- clean Cu(111), TiBr4 adsorbed on a full inhibitor layer of butanethiol (bound by BuSH → C4H9S* + ½ H2; 6.1 per nm²), 1.48 nm² of surface per supercell: optB88-vdW//r2SCAN+rVV10 (remark: not checked against measurements) adsorption energy for molecular (undissociated) adsorption, negative if favourable -0.67 eV
- chlorine-passivated Si0.5Ge0.5(100)-(2×1) surface with a single Cl on every dimer atom, PH3 adsorbed, 1.22 nm² of surface per supercell: r2SCAN+rVV10 (remark: not checked against measurements; one random arrangement of the alloy) adsorption energy for molecular (undissociated) adsorption, negative if favourable -0.15 eV
- bare TiN(100) surface, (ethylcyclopentadienyl)(pyrrolyl)ruthenium adsorbed on a full inhibitor layer of acetylacetone (enol) (bound by Hacac → C5H7O2* + ½ H2; 3.4 per nm²), less one molecule per cell,, 1.78 nm² of surface per supercell: rev-vdW-DF2//r2SCAN+rVV10 (remark: not checked against measurements) adsorption energy for molecular (undissociated) adsorption, negative if favourable -0.58 eV
- bare amorphous HfO2, tricarbonyl(trimethylenemethane)ruthenium adsorbed, 1.19 nm² cell: optB88-vdW//r2SCAN+rVV10 (remark: not checked against measurements; one patch of a glass that a learned potential made; the adsorbed molecule has a nearly broken bond) adsorption energy for molecular (undissociated) adsorption, negative if favourable -1.11 eV
- clean W(110), ZrCl4 adsorbed on a full inhibitor layer of aniline (bound by aniline → C6H6N* + ½ H2; 2.7 per nm²), less one molecule per cell,, 1.48 nm² of surface per supercell: optB88-vdW//r2SCAN+rVV10 (remark: not checked against measurements) adsorption energy for molecular (undissociated) adsorption, negative if favourable -2.73 eV
- a-SiO2 slab with 4.1 surface OH per nm², H2 adsorbed on a full inhibitor layer of butanoic acid (bound by nPrCOOH + OH* → C4H7O2* + H2O; 3.4 per nm²), 1.45 nm² of surface per supercell: r2SCAN+rVV10 (remark: this method missed its lab check on layers' densities and losses; one patch of a glass that a learned potential made; the slab has a lower form) adsorption energy for molecular (undissociated) adsorption, negative if favourable -0.10 eV
- clean Ru(0001), H2O adsorbed on a full inhibitor layer of methanesulfonic acid (bound by MeSO3H → CH3SO3* + ½ H2; 5.7 per nm²), 1.57 nm² of surface per supercell: rev-vdW-DF2//r2SCAN+rVV10 (remark: r2SCAN+rVV10 missed its lab check on layers' densities and losses; the reference surface relaxed to a lower form) adsorption energy for molecular (undissociated) adsorption, negative if favourable -0.48 eV
- native oxide of Co metal (wurtzite CoO(0001) model, 5.7 bridging OH groups per nm²), tetrakis(dimethylamido)hafnium adsorbed on a full inhibitor layer of (dimethylamino)trimethylsilane (bound by SiMe3(NMe2) + H* → SiC3H9* + C2H7N; 2.8 per nm²), less one molecule per cell,, 1.40 nm² of surface per supercell: rev-vdW-DF2//r2SCAN+rVV10 (remark: not checked against measurements; this method nearly closes the oxide's gap) adsorption energy for molecular (undissociated) adsorption, negative if favourable -0.20 eV
- a-Al2O3 slab with 7.2 surface OH per nm², (cyclopentadienyl)indium adsorbed on a full inhibitor layer of aniline (bound by aniline + OH* → C6H6N* + H2O; 4.5 per nm²), 1.11 nm² of surface per supercell: rev-vdW-DF2//r2SCAN+rVV10 (remark: not checked against measurements; one patch of a glass that a learned potential made; the slab has a lower form) adsorption energy for molecular (undissociated) adsorption, negative if favourable -0.30 eV
- hydroxylated (0001) surface of hexagonal La2O3 with 10.0 OH groups per nm², MoCl5 adsorbed on a full inhibitor layer of butanethiol (bound by BuSH + OH* → C4H9S* + H2O; 5.8 per nm²), 1.20 nm² of surface per supercell: r2SCAN+rVV10 (remark: not checked against measurements; the slab has a lower form; the surface has many forms, and lower ones may exist) adsorption energy for molecular (undissociated) adsorption, negative if favourable -0.53 eV
- amorphous WO3 with 4.1 × 10¹⁴ OH/cm² (model of W native oxide), MoCl5 adsorbed on a full inhibitor layer of acetic acid (bound by AcOH + OH* → C2H3O2* + H2O; 3.4 per nm²), 1.46 nm² of surface per supercell: rev-vdW-DF2//r2SCAN+rVV10 (remark: not checked against measurements; one patch of a glass that a learned potential made) adsorption energy for molecular (undissociated) adsorption, negative if favourable -0.97 eV
- amorphous MoO3, OH coverage 4.1 nm⁻² (native MoOx model), tricarbonyl(trimethylenemethane)ruthenium adsorbed on a full inhibitor layer of ethanol (bound by EtOH + OH* → C2H5O* + H2O; 3.4 per nm²), 1.46 nm² of surface per supercell: optB88-vdW//r2SCAN+rVV10 (remark: not checked against measurements; one patch of a glass that a learned potential made) adsorption energy for molecular (undissociated) adsorption, negative if favourable -0.95 eV
- bare Mo(110), MoO2Cl2 adsorbed on a full inhibitor layer of pyridine (bound by pyridine → C5H4N* + ½ H2; 4.6 per nm²), 1.54 nm² cell: rev-vdW-DF2//r2SCAN+rVV10 (remark: not checked against measurements; it binds more strongly between the inhibitors; the adsorbed precursor is ionized, so this holds only at about one per cell) adsorption energy for molecular (undissociated) adsorption, negative if favourable -1.03 eV
- bare cubic TaN(100), distorted, tetrakis(dimethylamido)hafnium adsorbed on a full inhibitor layer of (dimethylamino)trimethylsilane (bound by SiMe3(NMe2) → SiC5H14N* + ½ H2; 1.9 per nm²), 1.54 nm² cell: r2SCAN+rVV10 (remark: not checked against measurements; its electronic state is in doubt; the ideal slab's distortion is peculiar to this cell) adsorption energy for molecular (undissociated) adsorption, negative if favourable -0.98 eV
- β-phase Si3N4 (0001) facet with areal densities [Si-H] = 6.0 nm⁻² and [NH] = 6.0 nm⁻², bis(cyclopentadienyl)ruthenium adsorbed, 1.50 nm² of surface per supercell: ωB97M-V//r2SCAN+rVV10 (remark: not checked against measurements) adsorption energy for molecular (undissociated) adsorption, negative if favourable -0.75 eV
- hydroxylated monoclinic ZrO2 (-111) surface with a bridging OH density of 4.5 nm⁻², MoO2Cl2 adsorbed on a full inhibitor layer of butanethiol (bound by BuSH + OH* → C4H9S* + H2O; 3.0 per nm²), 1.33 nm² of surface per supercell: HSE06-D3(BJ)//r2SCAN+rVV10 (remark: not checked against measurements) adsorption energy for molecular (undissociated) adsorption, negative if favourable -2.33 eV